Calculated properties

With B2GP-PLYP-D3(BJ)//ωB97X-D3(BJ), we obtain for the reaction LuF2(g) + e⁻ → LuF⁺(g) + F(g) + 2e⁻ (remark: not checked against measurements) an E_th (thermochemical, 0 K) of 12.84 eV.

With r²SCAN+rVV10, we obtain for the clean Ag(100) surface after uptake of 12.0 Br atoms/nm² (surface area of 1.33 nm² per cell) (remark: a rebuilt layer, which a real surface needn't reach; this method missed its lab check on level shifts) a work function of 5.59 eV and a shift in work function (ΔΦ) caused by the surface modification of 1.32 eV.

Calculations on the aqueous cleavage of the In-O bond of In(OH)2(H2O)-OGa(OH)2(H2O) (a cluster model of an oxide of In, Ga, Zn or Sn, such as IGZO or ITO) by oxalic acid (extra explicit waters: 3, etchant: 1 M, path: new group binds to the metal first) with ωB97M-V/SMD//B3LYP-D4 (remark: this method missed its lab check; the metal has fewer neighbors than in many solids, so may react far more easily than its film; the metal may hold too few waters; ωB97M-V's barriers on metals are below measured ones; forms with a further bridge, which can be much lower, were left out) yield an overall free-energy barrier ΔG‡ (25 °C, largest climb from the reactants or any earlier minimum) of 71.8 kJ/mol and a base-10 logarithm of the per-bond Eyring rate in s⁻¹ at 25 °C and an etchant concentration of 1 mol L⁻¹ of 0.2.

With HSE06 on r²SCAN geometries, we obtain for a Ga atom (bonded to 4 O; 3.24 Å from the defect) at an O vacancy holding two H (charge 0; as two H on metals; the missing O was bonded to 2 In and 1 Ga; nearest metals In at 1.8 Å, Ga at 1.8 Å, In at 2.3 Å, Ga at 3.1 Å and Ga at 3.2 Å) in amorphous In-Ga-Zn oxide (In:Ga:Zn = 1:3:2) (remark: such values missed their lab check; a learned potential made the glass) a ⁷¹Ga quadrupole coupling constant (C_Q) of 23.7 MHz.

With PBE0-D3(BJ), we obtain for the gas-phase reaction InCl2(NH2) → InCl(NH2) + Cl (remark: not checked against measurements) a bond dissociation enthalpy at 298 K of 369.7 kJ/mol and a ΔrS(298 K, 1 bar) of 138 J/(mol K).

Calculations on the reaction B-C + H2O → B-OH + H-C of one molecule with one B-C bond in amorphous SiBCN network in which 8% of the atoms are hydrogen (simulation cell Si28B24N54C8H10) (at one representative 1.61 Å B–C bond, attacked B coordinated by 2 N and 1 C, leaving C by 1 B and 3 Si at 102°, 110° and 132° to that bond) with r²SCAN+rVV10 (remark: the glass is a bond-switching model; this glass's gap and easiest reactions may be those of defects) yield a zero-point energy correction to the pre-reaction complex energy (relative to the free gas and the empty glass) of 0.08 eV and a zero-point contribution to the energy of reaction (referenced to the isolated molecule and pristine glass) of 0.15 eV.

With ωB97M-V//ωB97X-D3(BJ), we obtain for the reaction LaOCl(g) + e⁻ → LaO⁺(g) + Cl(g) + 2e⁻ (remark: not checked against measurements) an E_th (thermochemical, 0 K) of 10.12 eV.

Calculations on MeNH2 adsorbed on β-Si3N4(0001) with 6.0 NH2 and 6.0 NH per nm² (adsorbed as the whole molecule, 0.67 per square nanometre) with rev-vdW-DF2//r²SCAN+rVV10 (remark: not checked against measurements) yield an adsorption energy, defined as E(adsorbate/surface) − E(surface) − E(free adsorbate) of -0.29 eV.